{"compound": "amorphous 1:3:2 indium-gallium-zinc oxide", "system": "O atom (bonded to 1 In, 1 Ga and 1 Zn; 1.65 Å from the defect) at interstitial H (charge +1; as a hydroxyl; nearest metals Ga at 2.4 Å, In at 2.7 Å, In at 2.7 Å, Ga at 3.0 Å and Zn at 3.3 Å)", "method": "LAK on r²SCAN geometries", "remark": "such values missed their lab check; a learned potential made the glass", "quadrupole coupling C_Q of ¹⁷O [MHz]": -2.86}
{"compound": "amorphous 5:1:6 indium-gallium-zinc oxide", "system": "O atom (bonded to 2 In and 1 Zn; to 2 In and 2 Zn without the defect; 1.61 Å from the defect) at interstitial H (charge +1; as a hydroxyl; nearest metals Zn at 2.4 Å, Zn at 2.4 Å, In at 2.5 Å, Zn at 2.8 Å and In at 2.9 Å)", "method": "HSE06 on r²SCAN geometries", "remark": "such values missed their lab check; a learned potential made the glass", "quadrupole coupling C_Q of ¹⁷O [MHz]": 3.59}
{"compound": "InGaZnO₄ with an amorphous structure", "system": "O atom (bonded to 2 In and 1 Ga at 1.93 to 2.19 Å), non-defective cell, melt-quench realization 4", "method": "r²SCAN with semicore states", "remark": "such values missed their lab check; a learned potential made the glass", "quadrupole coupling C_Q of ¹⁷O [MHz]": 4.18}
{"compound": "amorphous In-Ga-Zn oxide (In:Ga:Zn = 4:1:1)", "system": "O atom (bonded to 3 In and 1 Zn; 3.80 Å from the defect) at an O vacancy holding one H (charge +1; as H on metal; the missing O was bonded to 3 In and 1 Zn; nearest metals Zn at 1.9 Å, In at 2.1 Å, In at 2.2 Å, In at 2.4 Å and In at 3.6 Å)", "method": "HSE06 on r²SCAN geometries", "remark": "such values missed their lab check; a learned potential made the glass", "quadrupole coupling C_Q of ¹⁷O [MHz]": -2.83}
{"compound": "amorphous 10:1:1 indium-gallium-zinc oxide", "system": "O atom (bonded to 4 In; 2.76 Å from the defect) at an O vacancy holding one H (charge +1; as H on metal; the missing O was bonded to 2 In, 1 Ga and 1 Zn; nearest metals In at 2.1 Å, Zn at 2.2 Å, In at 2.2 Å, Ga at 2.4 Å and In at 3.6 Å)", "method": "r²SCAN", "remark": "such values missed their lab check; a learned potential made the glass", "quadrupole coupling C_Q of ¹⁷O [MHz]": 2.70, "field-gradient asymmetry η": 0.60}
{"compound": "amorphous In-Ga-Zn oxide (In:Ga:Zn = 4:2:3)", "system": "O atom (neighbours Zn at 2.01 Å (which has 5 O), In at 2.11 Å (5 O), In at 2.12 Å (5 O), Ga at 2.15 Å (5 O); 2.77 Å from the defect) at an O vacancy (charge +2; the missing O was bonded to 2 In and 1 Ga; nearest metals In at 2.3 Å, In at 2.3 Å, Ga at 2.4 Å, Zn at 2.6 Å and Zn at 3.4 Å)", "method": "LAK on r²SCAN geometries", "remark": "such values missed their lab check; a learned potential made the glass; the sign means little, as η is near 1", "quadrupole coupling C_Q of ¹⁷O [MHz]": -2.58, "field-gradient asymmetry η": 0.91}
{"compound": "amorphous In-Ga-Zn oxide (In:Ga:Zn = 5:1:3)", "system": "O atom (bonded to 3 In and 1 Zn; 3.73 Å from the defect) at interstitial H (charge -1; as H on metal; nearest metals Zn at 1.7 Å, In at 1.7 Å, Zn at 2.5 Å, In at 3.1 Å and In at 3.3 Å)", "method": "LAK on r²SCAN geometries", "remark": "such values missed their lab check; a learned potential made the glass; usually not the lowest form at this charge", "quadrupole coupling C_Q of ¹⁷O [MHz]": 2.93}
{"compound": "amorphous 1:3:6 indium-gallium-zinc oxide", "system": "O atom (of a hydroxyl; neighbours Zn at 1.92 Å (which has 4 O), Zn at 2.05 Å (3 O); H at 0.982 Å; 0.98 Å from the defect) at interstitial H (charge -1; as a hydroxyl; nearest metals Zn at 2.5 Å, Zn at 2.5 Å, Zn at 2.6 Å, Zn at 2.8 Å and Zn at 3.0 Å)", "method": "HSE06 on r²SCAN geometries", "remark": "such values missed their lab check; a learned potential made the glass; it may ionize in a larger cell; metals trap two of the electrons, and in HSE06 such forms are almost never as stable as charge +1", "quadrupole coupling C_Q of ¹⁷O [MHz]": -5.35, "field-gradient asymmetry η": 0.74}
{"compound": "amorphous 2:2:1 indium-gallium-zinc oxide", "system": "O atom (bonded to 1 In, 1 Ga and 2 Zn at 1.88 to 2.18 Å), non-defective cell, melt-quench realization 5", "method": "r²SCAN", "remark": "such values missed their lab check; a learned potential made the glass", "quadrupole coupling C_Q of ¹⁷O [MHz]": 2.56, "field-gradient asymmetry η": 0.39}
{"compound": "Ga-Zn-O in the amorphous phase (Ga:Zn at. ratio 1:1)", "system": "O atom (bonded to 3 Ga; 3.46 Å from the defect) at interstitial H (charge +1; as a hydroxyl; nearest metals Ga at 2.3 Å, Zn at 2.3 Å, Ga at 2.4 Å, Ga at 2.6 Å and Zn at 2.8 Å)", "method": "HSE06 on r²SCAN geometries", "remark": "such values missed their lab check; a learned potential made the glass", "quadrupole coupling C_Q of ¹⁷O [MHz]": 6.31}
{"compound": "amorphous 3:1:1 indium-gallium-zinc oxide", "system": "O atom (bonded to 1 In and 3 Zn; 3.18 Å from the defect) at an O vacancy (charge 0; the missing O was bonded to 3 In; nearest metals In at 1.7 Å, In at 2.0 Å, In at 2.6 Å, Zn at 3.3 Å and In at 3.6 Å)", "method": "LAK on r²SCAN geometries", "remark": "such values missed their lab check; a learned potential made the glass", "quadrupole coupling C_Q of ¹⁷O [MHz]": -3.27}
{"compound": "amorphous In-Ga-Zn oxide (In:Ga:Zn = 3:1:2)", "system": "O atom (bonded to 3 In and 1 Zn at 2.10 to 2.21 Å), defect-free, quenched sample 6", "method": "r²SCAN with semicore states", "remark": "such values missed their lab check; a learned potential made the glass", "quadrupole coupling C_Q of ¹⁷O [MHz]": -2.19}
{"compound": "amorphous In-Ga-Zn oxide (In:Ga:Zn = 1:2:1)", "system": "O atom (bonded to 1 In and 2 Ga; 1.79 Å from the defect) at an O vacancy (charge +2; the missing O was bonded to 1 In and 2 Ga; nearest metals In at 1.8 Å, Ga at 1.9 Å, Ga at 2.2 Å, Ga at 3.5 Å and Zn at 3.7 Å)", "method": "LAK on r²SCAN geometries", "remark": "such values missed their lab check; a learned potential made the glass; includes a lasting rearrangement of the glass", "quadrupole coupling C_Q of ¹⁷O [MHz]": 5.22}
{"compound": "amorphous In-Ga-Zn oxide (In:Ga:Zn = 2:1:3)", "system": "O atom (bonded to 2 In, 1 Ga and 1 Zn at 1.89 to 2.36 Å), defect-free, quenched sample 2", "method": "r²SCAN", "remark": "such values missed their lab check; a learned potential made the glass", "quadrupole coupling C_Q of ¹⁷O [MHz]": 2.74, "field-gradient asymmetry η": 0.36}
{"compound": "amorphous 2:1:2 indium-gallium-zinc oxide", "system": "O atom (bonded to 2 In, 1 Ga and 1 Zn; 3.38 Å from the defect) at an O vacancy holding one H (charge -1; as H on metal; the missing O was bonded to 2 In and 2 Zn; nearest metals In at 2.2 Å, In at 2.2 Å, Zn at 2.5 Å, Zn at 2.9 Å and Zn at 3.0 Å)", "method": "LAK on r²SCAN geometries", "remark": "such values missed their lab check; a learned potential made the glass; it may ionize in a larger cell; metals trap two of the electrons, and in HSE06 such forms are almost never as stable as charge +1; includes a lasting rearrangement of the glass", "quadrupole coupling C_Q of ¹⁷O [MHz]": 1.28}
{"compound": "amorphous In-Zn oxide (In:Zn = 1:5)", "system": "O atom (bonded to 4 Zn; 3.09 Å from the defect) at an O vacancy (charge 0; the missing O was bonded to 4 Zn; nearest metals Zn at 1.7 Å, Zn at 1.9 Å, Zn at 2.1 Å, Zn at 2.8 Å and Zn at 2.9 Å)", "method": "LAK on r²SCAN geometries", "remark": "such values missed their lab check; a learned potential made the glass; it may ionize in a larger cell", "quadrupole coupling C_Q of ¹⁷O [MHz]": 3.15}
{"compound": "In-Ga-O in the amorphous phase (In:Ga at. ratio 1:1)", "system": "O atom (bonded to 3 In and 1 Ga at 1.96 to 2.21 Å), non-defective cell, melt-quench realization 3", "method": "r²SCAN with semicore states", "remark": "such values missed their lab check; a learned potential made the glass", "quadrupole coupling C_Q of ¹⁷O [MHz]": 2.97}
{"compound": "In-Ga-O in the amorphous phase (In:Ga at. ratio 3:1)", "system": "O atom (bonded to 4 In; 3.49 Å from the defect) at an O vacancy (charge 0; the missing O was bonded to 4 In; nearest metals In at 1.8 Å, In at 2.2 Å, In at 2.3 Å, In at 2.4 Å and Ga at 3.6 Å)", "method": "LAK on r²SCAN geometries", "remark": "such values missed their lab check; a learned potential made the glass; the sign means little, as η is near 1", "quadrupole coupling C_Q of ¹⁷O [MHz]": 2.38}
{"compound": "In-Zn-O in the amorphous phase (In:Zn at. ratio 1:3)", "system": "O atom (bonded to 4 Zn at 1.94 to 2.17 Å), non-defective cell, melt-quench realization 3", "method": "LAK on r²SCAN geometries", "remark": "such values missed their lab check; a learned potential made the glass", "quadrupole coupling C_Q of ¹⁷O [MHz]": 2.40}
{"compound": "In-Zn-O in the amorphous phase (In:Zn at. ratio 1:1)", "system": "O atom (bonded to 2 In and 2 Zn; 3.41 Å from the defect) at an O vacancy holding one H (charge +1; as H on metal; the missing O was bonded to 1 In and 3 Zn; nearest metals Zn at 1.9 Å, In at 1.9 Å, Zn at 2.1 Å, Zn at 2.6 Å and Zn at 3.3 Å)", "method": "r²SCAN", "remark": "such values missed their lab check; a learned potential made the glass", "quadrupole coupling C_Q of ¹⁷O [MHz]": 1.44, "field-gradient asymmetry η": 0.56}
{"compound": "amorphous 1:1:2 indium-gallium-zinc oxide", "system": "O atom (bonded to 2 Ga and 1 Zn; 3.62 Å from the defect) at interstitial H (charge -1; as a hydroxyl; nearest metals Ga at 2.5 Å, Zn at 2.8 Å, In at 2.9 Å, Ga at 3.0 Å and Zn at 3.3 Å)", "method": "LAK on r²SCAN geometries", "remark": "such values missed their lab check; a learned potential made the glass; metals trap two of the electrons, and in HSE06 such forms are almost never as stable as charge +1; includes a lasting rearrangement of the glass", "quadrupole coupling C_Q of ¹⁷O [MHz]": 3.72}
{"compound": "In-Ga-O in the amorphous phase (In:Ga at. ratio 1:2)", "system": "O atom (bonded to 1 In and 2 Ga; to 1 In and 3 Ga without the defect; 3.58 Å from the defect) at interstitial H (charge +1; as a hydroxyl; nearest metals Ga at 2.5 Å, Ga at 2.6 Å, In at 2.7 Å, Ga at 2.7 Å and In at 2.9 Å)", "method": "LAK on r²SCAN geometries", "remark": "such values missed their lab check; a learned potential made the glass; includes a lasting rearrangement of the glass", "quadrupole coupling C_Q of ¹⁷O [MHz]": 3.32}
{"compound": "amorphous 2:1:1 indium-gallium-zinc oxide", "system": "O atom (bonded to 1 In and 3 Zn; 3.12 Å from the defect) at an O vacancy (charge 0; the missing O was bonded to 1 In, 1 Ga and 2 Zn; nearest metals In at 1.5 Å, Ga at 1.8 Å, Zn at 1.8 Å, Zn at 2.8 Å and Ga at 3.7 Å)", "method": "r²SCAN", "remark": "such values missed their lab check; a learned potential made the glass", "quadrupole coupling C_Q of ¹⁷O [MHz]": 2.00, "field-gradient asymmetry η": 0.64}
{"compound": "Ga-Zn-O in the amorphous phase (Ga:Zn at. ratio 1:5)", "system": "O atom (bonded to 1 Ga and 2 Zn; 3.10 Å from the defect) at an O vacancy holding one H (charge +1; as H on metal; the missing O was bonded to 1 Ga and 2 Zn; nearest metals Ga at 1.9 Å, Zn at 2.0 Å, Zn at 2.6 Å, Zn at 2.8 Å and Zn at 2.9 Å)", "method": "HSE06 on r²SCAN geometries", "remark": "such values missed their lab check; a learned potential made the glass; includes a lasting rearrangement of the glass; the sign means little, as η is near 1", "quadrupole coupling C_Q of ¹⁷O [MHz]": -3.99}
{"compound": "amorphous 1:4:1 indium-gallium-zinc oxide", "system": "O atom (bonded to 1 In, 1 Ga and 1 Zn; 2.82 Å from the defect) at an O vacancy holding one H (charge -1; as H on metal; the missing O was bonded to 3 Ga; nearest metals Ga at 1.5 Å, Ga at 1.6 Å, Ga at 2.1 Å, Ga at 2.7 Å and Ga at 3.4 Å)", "method": "r²SCAN", "remark": "such values missed their lab check; a learned potential made the glass; metals trap two of the electrons, and in HSE06 such forms are almost never as stable as charge +1", "quadrupole coupling C_Q of ¹⁷O [MHz]": 4.31, "field-gradient asymmetry η": 0.48}